Task: estimate the r2SCAN+rVV10 result for K4Sr2SiP4 (Cc, monoclinic).
Answer: energy above hull 0.0 meV/atom, cohesive energy 3.23 eV/atom and density 2.57 g/cm³